Computed values

[rev-vdW-DF2] Ru(Me-amd)(CO)2 adsorbed on Al/Ru-terminated RuAl(110), Me-amd: N,N'-dimethylacetamidinate: nearest surface Al distance from adsorbate Ru = 2.26 angstrom, minimum Ru-Ru bond length between adsorbate and surface = 2.90 angstrom, nearest surface Ru distance from adsorbate N = 2.08 angstrom, nearest surface Ru distance from adsorbate C = 1.90 angstrom, longest Ru–N bond in the adsorbed species = 2.17 angstrom, longest C–N bond in the adsorbed species = 1.47 angstrom
[B3LYP-D4/C-PCM] the fifth transition state in the aqueous cleavage of the Si-O bond of SiF3-OAl(OH)2(H2O) (a cluster model of a silicate of Al) by HF, 3 further explicit waters, etchant at 1 mol/L, associative path; at this point: Si-O breaks: length of the Si–O bond to the leaving group = 2.880 angstrom, magnitude of the imaginary vibrational frequency = 87 1/cm
[HSE06 on r2SCAN+rVV10 geometries] polar o-phase (Pca21) Hf0.5Zr0.5O2 containing uncompensated O vacancies at a site concentration of 1.56%, (111) film at -2% biaxial strain, one quasi-random Hf16Zr16O63 cell, lowest unconstrained path found for polarization reversal in 32 formula units: calculated energy gap (at the transition state) = 2.57 eV
[DFT (r2SCAN)] extra B atom at an interstitial site near the SiO2/Si3N4 interface, 1.1 Å into the amorphous Si3N4 from interface 2, bonded to 1 N + 2 O at charge +3, bonded to 1 N + 1 O + 1 Si at charge -1 (remark: one site in one model; a metastable level in HSE06; the glass itself may hold the carrier; includes a wider rearrangement of the stack; not converged with the cell's size; the same calculation in HSE06 missed its lab check): (0/-1) charge transition level above the VBM of amorphous Si3N4 = 0.43 eV
[r2SCAN on HSE06 geometries] monoclinic HfO2, sulfur-hydrogen pair (S_{O}–H_{i}), charge 0, spin 1/2, on the O site with 3 Hf at a mean 2.08 Å, about C1 symmetry, nucleus: O with 3 Hf at 2.08 to 2.12 Å, 4.16 Å from the atom with the most spin (remark: this charge is never the stable one; in a test radical the isotropic part was over 25% off the all-electron value): ¹⁷O Fermi contact term = -15.9 MHz, uniaxial hyperfine constant b of the oxygen-17 nucleus (A∥ = a + 2b) = -4.63 MHz
[rev-vdW-DF2] subsurface interstitial O under the Si-terminated ZrSi2(021) surface, axes c < a < b, the most weakly bound atom of an adsorbed layer of 4.9 O atoms/nm² (3 per cell), with the others left on the surface, most stable site 2.58 to 5.16 Å deep: lowest of three vibrational eigenfrequencies with only the O atom free to move = 221 1/cm, second lowest of the three O normal-mode frequencies in a rigid host = 395 1/cm, vibrational wavenumber of O in the frozen host (highest of its three modes) = 716 1/cm
[r2SCAN with half a core hole] amorphous In-Ga-Zn-O (In:Ga:Zn = 2:1:3), O atom (of a hydroxyl; neighbours Zn at 2.06 Å (which has 4 O), In at 2.08 Å (5 O), Zn at 2.14 Å (5 O); H at 1.037 Å; 1.04 Å from the defect) at interstitial H (charge +1; as a hydroxyl; nearest metals In at 2.4 Å, Zn at 2.4 Å, Zn at 2.5 Å, Zn at 2.6 Å and Zn at 2.7 Å), 1 eV broadening, energy scale calibrated to ZnO's measured peak (remark: such values missed their lab check; a learned potential made the glass): oxygen K-edge photoabsorption onset (defined by σ reaching 0.25 Mb) = 532.64 eV, absorption-weighted mean photon energy ⟨E⟩ at the O K edge from 528 to 548 eV = 540.06 eV, energy of the 1st of 2 peaks in the oxygen K-edge X-ray absorption spectrum = 537.8 eV, position of the 2nd of 2 oxygen K-edge absorption peaks = 541.0 eV
[PBEsol on r2SCAN geometries] interstitial W in fluorinated silica glass (SiOF) containing 7% F, mean over cells' lowest sites (remark: not checked against measurements; the glass is a bond-switching model): (3+/2+) thermodynamic transition level above the valence band edge = 0.52 eV, (2+/+) thermodynamic transition level above the valence band edge = 1.66 eV